DFT results

CrCa2H6 (Fm-3m) was studied in DFT (r2SCAN), where its shortest Cr–H distance equals 1.71 Å and its shortest Ca–H distance equals 2.54 Å.
Within r2SCAN+rVV10, IrO(Se2O5)(SeO3) (Cc) is found to have an iridium site moment of 0.31 Bohr magnetons.
Within DFT (r2SCAN), CuNi5 (P-6m2) (remark: metallic, and in good metals electrons carry most of the heat) is found to have a Pugh's ratio B/G of 2.44, a compressional wave velocity of 5.81 km/s, a sound velocity vT (shear mode) of 2.99 km/s, a mean sound speed of 3.35 km/s, a Debye temperature θD of 453 K and a κph,min of 1.4 W/(m·K).
ReBaH9 (Cmcm) was studied in DFT (r2SCAN), where its energy above hull (E_hull) equals 0.0 meV atom⁻¹, its crystal binding energy relative to isolated atoms equals 3.13 eV/atom, its density equals 4.88 g/cm^3 and its formation energy per atom including spin-orbit coupling equals -0.340 eV/atom. Experimentally, ReBaH9 (P63/mmc) has a density of 4.86 g/cm³.